Computed values

compound; symmetry; case; method; remark; ΔE_sub [eV]
In2Se; P63/mmc; Cd substituting for In, 1 in 16; PBEsol; -; 0.0
ScZn2; P63/mmc, #194; In-for-Zn substitution (InZn) (6-fold site), 1 in every 24 substituted; PBEsol; -; 0.1
cubic antiperovskite Sr3SnO; -; Ge-for-Sn substitution (GeSn), 1 in every 7 substituted; PET-OMat-S (machine-learned potential); -; 0.6
SrBiNO5; P1, #1; Sb-for-Bi substitution (SbBi), 1 in every 4 substituted; PBEsol; doubtful: it relaxed to a cell whose proportions differ from the given one's by over 8%; -0.4
HfZrTi2N4; R-3m; Ta substituting for Hf, 1 in 4; MACE-MPA-0 (machine-learned potential); -; 1.6
Nb3Ir4Zn; P4/mmm, #123; Rh-for-Ir substitution (RhIr) (next to 4 Ir and 8 Nb), 1 in every 16 substituted; SG4; doubtful: it includes the strain energy of another functional's geometry; 0.2
Y4AsSe3; Pm-3m, #221; Lu-for-Y substitution (LuY) (next to 2 As and 4 Se), 1 in every 16 substituted; PBEsol; -; 0.4
Zr2FePtSb2; I-42d, #122; Mn-for-Fe substitution (MnFe), 1 in every 4 substituted; BLYP; doubtful: it includes the strain energy of another functional's geometry; 0.5
FePt2Cu; Pmmm; Ni substituting for Fe, 1 in 8; PBEsol; -; 0.2
ZrWN; P4/nmm; F substituting for N, 1 in 8; PBEsol; -; 1.1
D022 NbAl3; -; As-for-Nb substitution (AsNb), 1 in every 9 substituted; HSE06; -; 3.7
Zr3Al2; P42/mnm, #136; Hf-for-Zr substitution (HfZr) (site 2 of 3), 1 in every 24 substituted; rMS-RPBEl; doubtful: it includes the strain energy of another functional's geometry; 0.2
Ba2Pt5Ga4; Fmmm, #69; Al-for-Ga substitution (AlGa), 1 in every 12 substituted; HSE06; -; -0.3
MoP; P3m1, #156; Re-for-Mo substitution (ReMo), 1 in every 18 substituted; HSE06; -; 0.7
Cu3SbS4; Pmn21, #31; Ta-for-Sb substitution (TaSb), 1 in every 4 substituted; optB88-vdW; doubtful: it includes the strain energy of another functional's geometry; -3.1
ZnTa2O6; P42/mnm, #136; C-for-O substitution (CO) (site 1 of 2), 1 in every 24 substituted; PBEsol; -; 8.5
Cs4AuHCl2; P2/m, #10; O-for-Cl substitution (OCl) (site 1 of 2), 1 in every 8 substituted; r²SCAN+rVV10; doubtful: it includes the strain energy of another functional's geometry; 3.1
Pt2Ag; I4/mmm, #139; Au-for-Pt substitution (AuPt), 1 in every 18 substituted; PET-OMat-S (machine-learned potential); -; 0.0
Y2CoPdC; P4/mmm; Zn substituting for Pd, 1 in 6; r²SCAN; -; 0.8
SrAg7Zn5; C2, #5; Ga-for-Zn substitution (GaZn) (next to 6 Ag and 4 Zn), 1 in every 10 substituted; r²SCAN; -; 0.0
PtAgCu2; P4/mmm, #123; Li-for-Ag substitution (LiAg), 1 in every 8 substituted; HSE06; -; -0.5
BaSb2B2O7; R32, #155; As-for-Sb substitution (AsSb), 1 in every 8 substituted; SG4; -; 0.0
Lu2Si2O7; C2/m, #12; Rh-for-Si substitution (RhSi), 1 in every 6 substituted; PBEsol; -; 9.2
ScZr2P; Cmcm; B substituting for P, 1 in 6; HSE06; -; 2.7
Hf2FeSi2; C2/m, #12; As-for-Si substitution (AsSi) (next to 1 Fe, 7 Hf and 1 Si), 1 in every 12 substituted; PBEsol; -; 0.0
AlGeP; P3m1, #156; In-for-Ge substitution (InGe) (next to 1 Al and 3 Ge), 1 in every 8 substituted; PET-OMAD-S (machine-learned potential); -; 1.2
rhombohedral Bi2Se3; R-3m, #166; Re-for-Bi substitution (ReBi), 1 in every 14 substituted; SevenNet-l3i5 (machine-learned potential); doubtful: it includes the strain energy of another functional's geometry; 1.6
TiTaSn4; I4/mcm, #140; Bi-for-Ta substitution (BiTa), 1 in every 4 substituted; r²SCAN; -; 1.4
BaSr2Cu; R3m, #160; Ca-for-Sr substitution (CaSr) (site 2 of 2), 1 in every 14 substituted; HSE06; -; 0.1
Nb3S5; P1; Ti substituting for Nb (site 3 of 6), 1 in 12; r²SCAN+SOC; doubtful: it includes the strain energy of another functional's geometry; -0.2
3R graphite (C); -; Ge on a lattice site (GeC), 1 in every 64 substituted; r²SCAN+rVV10; -; 6.0
Nb5V; C2/m; Ta substituting for Nb (site 3 of 3), 1 in 20; MS-PBEl; doubtful: it includes the strain energy of another functional's geometry; 0.0